{"formula": "HfTiCl8", "sg": "P2", "xc": "HSE06", "remark": "doubtful: it includes the strain energy of another functional's geometry", "formation energy referenced to the P2/c phases of HfCl4 and TiCl4 [meV atom⁻¹]": 0.637}